Simulation summary

| Compound | Symmetry | Method | Result |
|---|---|---|---|
| PtRhLa₂P₂ | P6̄m2 | SevenNet-l3i5 (machine-learned potential) | elastic constant C44 31.54 GPa; isotropic Poisson ratio (VRH) 0.379; polycrystalline longitudinal sound velocity 4.277 km/s; transverse sound velocity vt of the polycrystalline aggregate 1.891 km/s; Debye temperature (elastic) 229.9 K |
| AgCa₂ | P6̄2m | PET-OMat-S (machine-learned potential) | elastic constant C44 18.47 GPa; isotropic Poisson ratio (VRH) 0.309; polycrystalline longitudinal sound velocity 3.644 km/s; transverse sound velocity vt of the polycrystalline aggregate 1.916 km/s; Debye temperature (elastic) 203.0 K |
| In₃Au₂Sb | P4̄m2 | PET-MAD-S 1.6 (machine-learned potential) | elastic constant C44 5.68 GPa; isotropic Poisson ratio (VRH) 0.439 |
| Ti2PdN | R-3m | MACE-MPA-0 (machine-learned potential) | elastic constant C44 48.81 GPa; isotropic Poisson ratio (VRH) 0.316; polycrystalline longitudinal sound velocity 5.834 km/s; transverse sound velocity vt of the polycrystalline aggregate 3.025 km/s; Debye temperature (elastic) 429.7 K |